First-principles data

Formula & System & Method & Remark & Final-state (screening) part of the Zn 2p3/2 shift (relative to the substrate's own line) [eV] \\
\hline
(0001) face of wurtzite-structure ZnO after hydroxylation, carrying 5.6 OH bridges per nm² & surface Zn atom (bonded to 3 O, and to S of the adsorbate; 1.2 Å below the adsorbate-free surface's top heavy atom) beside the adsorbed product of the step OH* + H2S → SH* + H2O, coverage 0.92 per nm² & r2SCAN ΔSCF on r2SCAN+rVV10 geometries & its lab check passed, but had no case like this; the slab has an unscreened polarization field; the product may have lower forms & -0.16 \\